Ga<sub>6</sub>AlAs<sub>5</sub>Sb<sub>2</sub> [P1, No. 1], Te<sub>Sb</sub> defect (next to 3 Al and 1 Ga), 1-in-6 replacement
functional: PET-OMAD-S (machine-learned potential)
energy of substitution: -0.39 eV

RuPtAl<sub>2</sub> [P4/mmm, No. 123], Pd<sub>Pt</sub> defect, 1-in-8 replacement
functional: optPBE-vdW
remark: doubtful: it includes the strain energy of another functional's geometry
energy of substitution: 0.36 eV

BaZn2Ga6 [P4/mmm], Ge substituting for Ga (10-fold site), 1 in 24
functional: HSE06
energy of substitution: 0.42 eV

ScAl<sub>2</sub>Si [P4/mmm, No. 123], Sn<sub>Al</sub> defect, 1-in-16 replacement
functional: HSE06
energy of substitution: 0.54 eV

Fe<sub>4</sub>CoPt<sub>3</sub> [C2/m, No. 12], Ag<sub>Pt</sub> defect (next to 4 Co and 8 Fe), 1-in-12 replacement
functional: optB86b-vdW
remark: doubtful: it includes the strain energy of another functional's geometry
energy of substitution: 1.51 eV

delafossite PtCoO<sub>2</sub>, Mg<sub>Pt</sub> defect, 1-in-7 replacement
functional: r2SCAN
energy of substitution: -2.66 eV

GaAlAsSb [Cm], Zn substituting for Ga (site 1 of 3), 1 in 9
functional: r2SCAN
remark: doubtful
energy of substitution: 0.47 eV

Cu<sub>2</sub>CdSiS<sub>4</sub> [Pmn2<sub>1</sub>, No. 31], Ga<sub>Si</sub> defect, 1-in-4 replacement
functional: LDA
remark: doubtful: it includes the strain energy of another functional's geometry
energy of substitution: 0.42 eV

In5AlSb6 [P3m1], Te substituting for Sb (site 4 of 6), 1 in 18
functional: HSE06
remark: doubtful: it includes the strain energy of another functional's geometry
energy of substitution: 0.45 eV

Ag2CuAsO4 [P1], K substituting for Ag (8-fold site), 1 in 10
functional: r2SCAN
energy of substitution: -2.87 eV

La<sub>4</sub>InTe<sub>3</sub> [I4/mmm, No. 139], Pb<sub>In</sub> defect, 1-in-4 replacement
functional: rev-vdW-DF2
remark: doubtful: it includes the strain energy of another functional's geometry
energy of substitution: -0.41 eV

Pb<sub>4</sub>Sn<sub>3</sub>S<sub>6</sub>Se [Cm, No. 8], Cd<sub>Pb</sub> defect (site 1 of 4), 1-in-12 replacement
functional: r2SCAN+rVV10
energy of substitution: 0.01 eV

Nb<sub>4</sub>InC<sub>2</sub>P [P-6m2, No. 187], S<sub>P</sub> defect, 1-in-4 replacement
functional: r2SCAN+D3(BJ)
energy of substitution: -0.32 eV

YSc<sub>3</sub>In<sub>2</sub>N<sub>6</sub> [Pm, No. 6], Sn<sub>In</sub> defect (site 2 of 2), 1-in-4 replacement
functional: LDA
remark: doubtful: it includes the strain energy of another functional's geometry
energy of substitution: 0.73 eV

FeIr2Zn [P4/mmm], In substituting for Zn, 1 in 8
functional: MACE-MPA-0 (machine-learned potential)
energy of substitution: 0.34 eV

Ti<sub>4</sub>C<sub>3</sub>N [Pm-3m, No. 221], S<sub>N</sub> defect, 1-in-4 replacement
functional: PBEsol
remark: doubtful
energy of substitution: 2.16 eV

rhombohedral lanthanum gallate, Ba<sub>La</sub> defect, 1-in-8 replacement
functional: r2SCAN
energy of substitution: 4.32 eV

CaPd4Sn2 [I4/mcm], Cu substituting for Pd, 1 in 16
functional: PBEsol
remark: doubtful
energy of substitution: 0.67 eV

MgVO<sub>3</sub> [Cmcm, No. 63], W<sub>V</sub> defect, 1-in-8 replacement
functional: AM05
remark: doubtful: it includes the strain energy of another functional's geometry
energy of substitution: 3.18 eV

Sc<sub>2</sub>ZrAl<sub>6</sub> [P6/mmm, No. 191], Hf<sub>Zr</sub> defect, 1-in-6 replacement
functional: r2SCAN+SOC
energy of substitution: 0.33 eV

HfZr3WC5 [R3m], Ta substituting for Hf, 1 in 4
functional: PET-OMAD-S (machine-learned potential)
remark: doubtful: the cells may differ in a second way, such as a distortion that only some of them made, so their differences needn't come from the stated change
energy of substitution: 0.47 eV

InSeS [P2<sub>1</sub>/c, No. 14], Ga<sub>In</sub> defect, 1-in-8 replacement
functional: optB88-vdW
remark: doubtful: it includes the strain energy of another functional's geometry
energy of substitution: 0.02 eV

BaSrPtO3 [C2/m], Se substituting for O (site 2 of 3), 1 in 18
functional: BEEF-vdW
remark: doubtful: it includes the strain energy of another functional's geometry
energy of substitution: 2.61 eV

stannite Cu2ZnGeS4, B substituting for Zn, 1 in 4
functional: LDA
remark: doubtful: it includes the strain energy of another functional's geometry
energy of substitution: 1.82 eV